RPBE//rev-vdW-DF2 gives the reaction Al(CH3CH(CH2)CH3)2(CH3)* → Al(CH3CH(CH2)CH3)2* + CH3* on Al-terminated Al3Ta(110) an energy of the transition state relative to the gas-phase reactant of 0.46 eV.

PBE0-D3(BJ) predicts that gaseous InI2 has a In-I distance (centre to ligand) of 2.712 Å, an intrinsic atomic orbital charge on the central In of 0.37 e and a Bader charge on the central In of 0.81 e.

ωB97M-V//PBE0-D3(BJ) gives the gas-phase reaction Si(iPr)(NMe2)3 → Si(NMe2)3 + iPr a bond dissociation enthalpy at 298 K of 364.0 kJ/mol, a Gibbs energy of reaction at 298 K and 1 bar of 296 kJ/mol, a Gibbs energy of reaction at 500 K and 1 bar of 251 kJ/mol and a Gibbs energy of reaction at 700 K and 1 bar of 206 kJ/mol.

one-shot HSE06 on r2SCAN+rVV10 orbitals and geometries gives a vacuum-separated ZrO2 (111) slab containing 3 cation planes and constructed from the non-centrosymmetric orthorhombic structure (space group Pca2_1) (polar axis c, with 4 H2O taken up on each face and 1 × (H⁺ taken off on the positive face and H⁺ added on the negative face) per 46 Å² cell) (remark: not checked against measurements; some molecules are loosely bound and turn easily; sensitive to the arrangement of H) a change in ionisation energy from the bare film (from the bulk band edge, mean of both faces) of -1.48 eV.

optB88-vdW//rev-vdW-DF2 gives a cubic RuSi(211) slab in Pm-3m (remark: not checked against measurements) a surface energy of 1.9 J/m².

LAK on r2SCAN geometries predicts that ZnO (P63mc) with Y on 2.78% of the Zn sites (1.2×10²¹ cm⁻³) (periodic array of neutral dopants, at the undoped r2SCAN lattice, no spin-orbit coupling) (remark: not checked against measurements) has a Fermi level above the conduction band edge (undoped host with as many electrons in jellium) of 1.185 eV.

RPBE gives a regular Al-O bond near the interface of amorphous Al2O3 on amorphous InGaZnO4 (0.1 Å into the amorphous InGaZnO4 from interface 1, total charge 0, reaction: Al-O + H2 → Al-H + H-O) (remark: one path at one site in one model; the bonds that change differ from those named; not checked against measurements) an energy of the initial state relative to the neutral site alone and H2 in the gas of 0.94 eV and an energy of the final state relative to the neutral site alone and H2 in the gas of 2.45 eV.

RPBE ΔSCF on r2SCAN+rVV10 geometries predicts that a Si atom (bonded to N and 3 C) of intact adsorbed SiMe3(NMe2) on clean (110) surface of tungsten (coverage 0.88 per nm²) (remark: its lab check passed, but had no case like this) has a core-level Si 2p3/2 binding energy (from the Fermi level, calibrated to one measured line) of 101.28 eV.

rev-vdW-DF2 on r2SCAN+rVV10 geometries gives the reaction Ti-O + H2O → Ti-OH + H-O of one molecule with one Ti-O bond in amorphous TiO2 network (at one 2.02 Å bond picked as typical, with the attacked Ti bonded to 6 O, and the leaving O to 3 Ti at angles of 101° and 138° to the bond) (remark: barely checked against measurements; a learned potential made the glass; other bonds change too; probably about 0.2 eV too low, to judge by coupled cluster on molecules; the search is unsure in glasses with a metal; the attacked bond doesn't fully break; a higher saddle may lie on the way) a transition-state energy (relative to the free gas and the empty glass) of 1.51 eV.

RPBE//rev-vdW-DF2 predicts that *C2H5 + *O → *C2H4 + *OH on Ru(10-15) (remark: not checked against measurements) has a reaction energy (each species adsorbed separately) of -0.15 eV.

r2SCAN+rVV10 gives a ferroelectric Pca2_1 Hf0.5Zr0.5O2(001) film sandwiched between Ti-terminated TiN(111) electrodes under short-circuit conditions (8 cation planes thick, ordered alloy, rock-salt TiN strained to fit the film, abrupt single-domain model, polarization counted from cubic fluorite, with 1/2 N added for each outermost cation at its top interface, polarized toward the top interface) (remark: not checked against measurements; a band edge is near the Fermi level in r2SCAN+rVV10, so carriers may spill into the film; the reference film became distorted at an interface) a shift of the top interface's electron barrier from the stoichiometric interface's of -0.22 eV.

HSE06 ΔSCF on r2SCAN+rVV10 geometries gives an O atom (in H2HfO2; bonded to H and Hf, and to Hf of the surface) of the adsorbed product of the step O-H* + O-Hf(OH)3* → (O)2Hf(OH)2* + H2O (earlier: HfCl4 binds at O-H and loses Cl as HCl, then H2O replaces the grafted group's Cl with OH, releasing HCl (three times)) on monoclinic HfO2(-111) hydroxylated to 2.3 bridged and 2.3 terminal OH groups/nm² (coverage 0.76 per nm²) (remark: its lab check passed, but had no case like this; the product may have lower forms) a core-level O 1s binding energy (from the vacuum level of the adsorbate-free surface, calibrated to one measured line) of 537.37 eV and a core-level O 1s binding-energy shift (relative to the substrate's own line) of 2.18 eV.

r2SCAN+rVV10//rev-vdW-DF2 predicts that Al(iPr-amd)(C2H5) adsorbed on Al-terminated θ-CuAl2(001) (iPr-amd: N,N'-diisopropylacetamidinate) (remark: the same calculation in rev-vdW-DF2 missed its lab check) has a formation energy (against Al(s), CH4(g), NH3(g) and H2(g)) of 6.87 eV.

DFT (r2SCAN) predicts that a Si dangling bond (backed by two Ge and one Si) near the interface of HfO2/SiO2 on Si0.75Ge0.25(001) strained to Si (0.6 Å into the Si0.75Ge0.25 from interface 4, the lower (001) face of Si0.75Ge0.25 against SiO2, total charge 0, reaction: Si• + HCl → Si-Cl + H) (remark: one path at one site in one model; a route with other bond changes is lower; the released atom ends up bonded, not free; not checked against measurements) has a forward barrier of 0.38 eV and a reverse barrier of 0.82 eV.

harmonic transition-state theory on rev-vdW-DF2 predicts that the decomposition of chemisorbed or physisorbed AlFI2 to surface-bound AlI2 and F on Al/Ni-terminated NiAl(110) (remark: this method missed its lab check on barriers) has a log10 of the backward rate constant in s⁻¹ (300 °C, per site at unit coverages) of 12.0 and a log10 of the reaction probability per collision from the gas (300 °C) of 0.0.

DFT-PBEsol gives Hf0.5Zr0.5O2 in the tetragonal P42/nmc structure with La replacing 12.5% of the cations, charge-balanced by vacancies on 3.12% of the O sites (stress-free, one quasi-random Hf14Zr14La4O62 cell) (remark: not checked against measurements; the tetragonal cell is distorted, and is tetragonal only on average) a shortest edge of the pseudocubic cell of 5.148 Å, a middle edge of the pseudocubic cell of 5.158 Å and a longest edge of the pseudocubic cell of 5.165 Å.